Simulation summary

Crystal	Space group	Method	Result
orthorhombic CuAu5	Cmmm	r2SCAN+rVV10	density of states within about 0.2 eV of the Fermi level 0.252 states/eV per atom
SrAg2GaZn	Imm2	DFT (r2SCAN)	density of states within about 0.2 eV of the Fermi level 0.422 states/eV per atom; Drude plasma energy (mean over directions) 5.114 eV; resistivity times mean free path, ρλ (mean over directions) 14.58 10⁻¹⁶ Ω m²